DFT results

CoNi9Rh2 (P4/mmm)
functional: r2SCAN
fractional change in magnetic moment per fractional change in volume: 0.85
bulk modulus of elasticity: 218 GPa